DFT results

formula & symmetry & system & theory & remark & result \\
\hline
Cu3N & Pm-3m & P substituting for Cu, 1 in 24 & r²SCAN+rVV10 & - & theoretical gap between the highest occupied and lowest unoccupied levels 0.000 eV \\
Na₃AuCo₄O₈ & Imm2 & - & DFT (r2SCAN) & doubtful: the cell and its end members may not have kept one structure & formation energy referenced to the P63/mmc phases of AuCoO₂ and NaCoO₂ 47.42 meV atom⁻¹ \\